Ti3TaTl2C2 (P3m1), at 6 GPa | DFT (r2SCAN) | density of states within about 0.2 eV of the Fermi level: 0.340 states/eV per atom